Calculated properties

DFT-r2SCAN predicts that an O vacancy near the interface of SiO2 on polar GaN surfaces (2.5 Å into the amorphous SiO2 from interface 1, the Ga face, (0001), of GaN against SiO2, at a site bonded to 2 Si) (remark: one site in one model; shallow levels aren't counted; a lower state of another sort isn't counted; the defect moves or rebonds away from this site; a charge may be bound only by the small cell) has a charge state with minimum formation energy at the GaN VBM of 2 e and an equilibrium charge state with EF at the conduction band edge of GaN of 0.00 e.